DFT results

compound, symmetry, theory, remark, result
Rh2Ga5, C2/c, r2SCAN, -, resistivity–mean free path product along the worst axis 39.9 ×10⁻¹⁶ Ω m²
ordered Zr0.5Ti0.5C, No. 166, r2SCAN, -, "mean ε2 over 800–2500 nm (interband only, no Drude term) 26"
Sc4CoAg, No. 216, r2SCAN, -, Co magnetic moment -0.11 μB
Ta2NbTe6, C2/m, r2SCAN+rVV10, -, bare conduction-electron plasma energy E_p 2.23 eV; lowest unscreened intraband plasma energy over electric-field directions 1.32 eV; lowest plasmon energy ħω_pl 19.41 eV; α_s (opaque sample) 57 %; VLT (10 nm film) 37 %; hyperbolic spectral bandwidth Δ(ħω) 0.00 eV
NiInSn3, No. 12, r2SCAN, -, formation enthalpy 0.02 eV per atom
CsYCoBr6, No. 5, r2SCAN+U+rVV10, -, saturation magnetisation μ_0M_s 0.10 T
SrZnSi2, No. 63, r2SCAN, -, electronic DOS at the Fermi energy 0.26 per eV per atom
CsDy(SeO4)2, No. 147, r2SCAN, 4f levels left out, energy above hull (E_hull) 0.0 meV per atom; crystal density 4.19 g cm⁻³
Tl3SiTe3, P-1, r2SCAN+rVV10, -, mean Bader effective charge Q_B of Tl 0.44 e; mean Bader effective charge Q_B of Si 0.71 e; mean Bader effective charge Q_B of Te -0.68 e
C9H17NO3, P-1, r2SCAN+rVV10, -, formation enthalpy -0.35 eV per atom
Li2Tl(CO3)(PO4), No. 11, r2SCAN, -, electron band mass 0.79 m_0
Li4Y3BiS8, No. 166, r2SCAN shifted to the HSE06 gap, -, direct absorption onset at α = 1 μm⁻¹ 3.55 eV; calculated blueshift of the absorption onset from the bandgap 0.72 eV; direct absorption onset at α = 10 μm⁻¹ 4.04 eV; absorption coefficient at 589 nm from direct transitions 0.00 per μm; ideal PCE at 0.5 μm absorber thickness (direct transitions only) 0.9 %